{"formula": "clean Mo(110) vs. amorphous TiO2 with 4.1 OH/nm²", "case": "initial uptake of MoO2Cl2 after the inhibitor (dimethylamino)trimethylsilane (100 Pa; a full layer wherever it stays), p_precursor = 10 Pa", "xc": "transition-state theory on optB88-vdW//r2SCAN+rVV10 (no better than guessing on published processes)", "remark": "r2SCAN+rVV10 missed its lab check on sticking probabilities; first steps on ideal surfaces, not a film's selectivity; one patch of a glass that a learned potential made; the limits are for a further step that takes 1 s or no time; this approach missed its lab check on selectivity; uptake on Mo(110) may be too high; uptake on TiO2 may be too low", "lower limit of log10 of the uptake rate on Mo(110) over that on TiO2 (400 °C)": 10.8, "lower limit of log10 of the uptake rate on Mo(110) over that on TiO2 (550 °C)": 9.6, "upper limit of log10 of the uptake rate on Mo(110) over that on TiO2 (400 °C)": 13.9, "upper limit of log10 of the uptake rate on Mo(110) over that on TiO2 (550 °C)": 14.6}